Simulation summary

PtGeSb (P21/c) by PET-OMat-S (machine-learned potential) -> mean atomic volume 21.1 Å3/atom
tetragonal magnesium bismuth oxide (Mg₂BiO₄) (I4₁/amd), neutral interstitial C (Cᵢ), 28-atom cell, from the pure elements by SevenNet-l3i5 (machine-learned potential) -> formation enthalpy -0.19 eV